First-principles data

| Compound | Symmetry | Theory | Result |
|---|---|---|---|
| NaB(OH)<sub>4</sub> | P2<sub>1</sub>2<sub>1</sub>2<sub>1</sub>, orthorhombic | r²SCAN | gap slope with pressure 122 meV/GPa; calculated gap slope with log volume -4.47 eV; calculated least direct gap slope with log volume -4.65 eV; hydrostatic bulk modulus 36.7 GPa |
| Ca<sub>4</sub>Ag<sub>3</sub>Zn | Pmm2, orthorhombic | r²SCAN | elastic constant (C44) 21.7 GPa; elastic constant (C55) 17.1 GPa; elastic constant (C66) 25.4 GPa |
| RuRh<sub>2</sub>Ga<sub>3</sub> | P4/mmm, tetragonal | r²SCAN | bulk modulus 217 GPa |
| LaBi<sub>2</sub> | Cmmm, orthorhombic | r2SCAN+rVV10 | interband ε2 (0.5 eV) 53; interband ε2 (0.75 eV) 35; interband ε2 (1 eV) 30; interband ε2 (1.25 eV) 21; interband ε2 (1.5 eV) 21; interband ε2 (2 eV) 22 |
| K<sub>3</sub>CaZn<sub>2</sub>F<sub>9</sub> | P-3m1, trigonal | r²SCAN | distance to the next valence band 0.00 eV |
| LaNiPoO<sub>6</sub> | C2, monoclinic | r2SCAN+U | electrons per atom (filled shells, La 5d) 1.0; band centre from the valence band top (filled shells, La 5d) -3.02 eV; electrons per atom (filled shells, La 4f) 0.2; band centre from the valence band top (filled shells, La 4f) -1.97 eV; electrons per atom (filled shells, Ni 3d) 8.0; band centre from the valence band top (filled shells, Ni 3d) -3.34 eV |
| ScMgPdIn | F-43m, cubic | r²SCAN | colour CIELAB (L*) 68; colour CIELAB (a*) 15; colour CIELAB (b*) 8; colour CIELAB (C*) 17 |
| CaAg<sub>10</sub>In<sub>2</sub> | Fmmm, orthorhombic | r²SCAN | formation energy -0.1 eV per atom |
| CdS<sub>2</sub>O<sub>3</sub>·2H<sub>2</sub>O | P2<sub>1</sub>/c, monoclinic | r2SCAN+rVV10 | elastic constant (C44) 13.6 GPa; elastic constant (C55) 8.4 GPa; elastic constant (C66) 9.1 GPa; elastic constant (C15) -4.2 GPa; elastic constant (C25) -0.7 GPa; elastic constant (C35) -1.8 GPa |
| NiPdAl<sub>2</sub> | P4/mmm, tetragonal | r²SCAN | field gradient Vzz (Ni) 0.24 ×10²¹ V/m²; field gradient's asymmetry (Ni) 0.00; quadrupole coupling size (Ni) 0.954 MHz; highest NQR line (Ni) 0.477 MHz; field gradient Vzz (Pd) 0.72 ×10²¹ V/m²; field gradient's asymmetry (Pd) 0.00 |
| NaYPuBr<sub>6</sub> | P-31c, trigonal | r2SCAN+rVV10 | energy above hull 22 meV/atom; cohesive energy 3.94 eV/atom; density 4.72 g/cm³; formation energy with spin-orbit coupling -1.895 eV/atom |
| CaB<sub>2</sub>S<sub>4</sub> | Cc, monoclinic | r²SCAN | mean Bader basin volume (Ca) 15.2 Å³; mean Bader basin volume (B) 3.7 Å³; mean Bader basin volume (S) 27.7 Å³ |